Simulation summary

crystal  symmetry  system  theory  surface energy [J/m²]
Cs$_2$F$_6$Hg  Fm-3m, no. 225  (110) facet, 9.6-Å-thick slab  r2SCAN  0.1